Computed values

r²SCAN predicts that monoclinic scandium chromium carbide (Sc$_2$CrC$_2$) in No. 12 has an average distance d$_{avg}$ from Cr to the 3 nearest atoms of 1.891 Å.